MgO (space group Fm-3m), interstitial Al, in the lowest form on its migration path by r²SCAN (remark: not checked against measurements) => diagonal component of the isotropic elastic dipole tensor, P11 = P22 = P33 (charge state +3, EF at VBM, positive for lattice expansion) 29.1 eV
elemental silicon, iron interstitial defect, minimum-energy configuration at every charge state by r²SCAN => one third of the trace of the isotropic elastic dipole tensor, Tr(P)/3, in the 0 charge state (positive if the defect expands the lattice) 0.1 eV
metallic silver, hydrogen interstitial defect, in the most stable geometry along its diffusion pathway by GGA-PBEsol (remark: a rival form or path lies close; this method missed its lab check) => principal value of the isotropic elastic dipole tensor, P (positive = expansive) 2.1 eV
B2 RuAl (space group Pm-3m), In on Ru's site by r²SCAN (remark: not checked against measurements) => principal value of the isotropic elastic dipole tensor, P (positive = expansive) 10.9 eV
elemental rhodium, substitutional niobium by r²SCAN (remark: the same calculation in PBEsol missed its lab check) => principal value of the isotropic elastic dipole tensor, P (positive = expansive) 6.2 eV
copper, substitutional titanium by r²SCAN (remark: the same calculation in PBEsol missed its lab check) => principal value of the isotropic elastic dipole tensor, P (positive = expansive) 5.3 eV
cubic diamond (carbon), zinc interstitial defect, in the most stable geometry along its diffusion pathway by GGA-PBEsol (remark: the same calculation in r2SCAN missed its lab check) => diagonal component of the isotropic elastic dipole tensor, P11 = P22 = P33 (charge state +2, EF at VBM, positive for lattice expansion) 45.0 eV
NiSi2 (space group Fm-3m), Pd on Ni's site by RPBE (remark: not checked against measurements) => principal value of the isotropic elastic dipole tensor, P (positive = expansive) 7.7 eV